gaseous NbCl5 (name: niobium pentachloride) was studied in binary-encounter-Bethe (BEB) theory on Hartree-Fock orbitals with an ωB97M-V threshold (remark: not checked against measurements; Hartree-Fock's electronic state may differ from DFT's), where its peak total electron-impact ionization cross section equals 18.3 Å² and its electron energy at the peak of the ionization cross section equals 73 eV.